formula	case	method	result
(100) face of TiN with no adsorbed species	recoil ejection of N from the surface, kick along the outward normal to the N atom, which has 5 N-Ti bonds to the surface and is outermost, 0.71 nm² cell at 0 K, one trajectory after a recoil of 9.635 eV	r2SCAN molecular dynamics	normal kinetic energy of the N atom at 62.61 fs 0.56 eV
rearranged form of bare β-Si3N4(0001)	recoil ejection of N from the surface, kick 50° from the outward normal at a random open azimuth to the N atom, which has 2 N-Si bonds to the surface and is outermost, 1.50 nm² cell at 0 K, one trajectory after a recoil of 10.76 eV	r2SCAN molecular dynamics	normal kinetic energy of the N atom at 6.85 fs 3.70 eV; normal kinetic energy of the N atom at 15.08 fs 1.53 eV; normal kinetic energy of the N atom at 28.74 fs 0.59 eV; normal kinetic energy of the N atom at 53.35 fs 0.22 eV